Simulation summary

## subsurface interstitial N under the Si-terminated hexagonal MoSi2(10-11) surface, 1.4 N atoms/nm², most stable site 2.15 to 4.3 Å deep
rev-vdW-DF2 results
height of N above the clean surface's top atoms: -3.51 Å
distance from N to the nearest Si: 1.74 Å
distance from N to the nearest Mo: 2.02 Å
Bader charge of N: -1.93 e

## N_Si in TaSi2(10-12) (Si-terminated, top-plane site), N relaxes off the site
rev-vdW-DF2 results
height of N above the clean surface's top atoms: 0.29 Å
displacement of N from the lattice site: 1.62 Å
distance from N to the nearest Ta: 1.92 Å
Bader charge of N: -1.17 e
largest displacement of a host atom: 0.21 Å

## substitutional N at a site 1.4 Å below the Mo(100) surface, N relaxes off the site
rev-vdW-DF2 results
remark: metastable, as a structure with a displaced host atom lies lower
height of N above the clean surface's top atoms: 0.29 Å
displacement of N from the lattice site: 1.73 Å
distance from N to the nearest Mo: 2.04 Å
Bader charge of N: -1.30 e
largest displacement of a host atom: 0.46 Å

## transition state for inward diffusion of N at NiSi(111) with mixed Ni/Si termination, axes b < a < c, the most weakly bound atom of an adsorbed layer of 5.2 N atoms/nm² (4 per cell), with the others left on the surface, between its most stable site up to 2.15 Å deep and that 2.15 to 4.3 Å deep
rev-vdW-DF2 results
remark: the layer reconstructs the surface, and other reconstructions may be lower
height of N above the clean surface's top atoms: -3.24 Å
distance from N to the nearest Si: 1.76 Å
distance from N to the nearest Ni: 1.91 Å
distance from N to the nearest other N of the layer: 5.25 Å
Bader charge of N: -1.79 e

## N in-diffusion saddle point at the (100)-oriented Cu surface, 1.7 N atoms/nm², between its most stable site up to 2.15 Å deep and that 2.15 to 4.3 Å deep
rev-vdW-DF2 results
height of N above the clean surface's top atoms: -2.21 Å
distance from N to the nearest Cu: 1.83 Å
Bader charge of N: -1.05 e

## N-substituted Nb(110) (one host atom replaced in the top layer), N relaxes off the site
rev-vdW-DF2 results
height of N above the clean surface's top atoms: -0.87 Å
displacement of N from the lattice site: 1.36 Å
distance from N to the nearest Nb: 2.10 Å
Bader charge of N: -1.52 e
largest displacement of a host atom: 0.30 Å

## substitutional N at a site 2.3 Å below the Ru(10-11) surface, N relaxes off the site
rev-vdW-DF2 results
height of N above the clean surface's top atoms: -1.17 Å
displacement of N from the lattice site: 1.31 Å
distance from N to the nearest Ru: 1.92 Å
Bader charge of N: -0.84 e
largest displacement of a host atom: 0.28 Å

## interstitial N in the Rh(111) subsurface, 1.8 N atoms/nm², most stable site up to 2.15 Å deep
rev-vdW-DF2 results
height of N above the clean surface's top atoms: -0.36 Å
distance from N to the nearest Rh: 1.87 Å
Bader charge of N: -0.74 e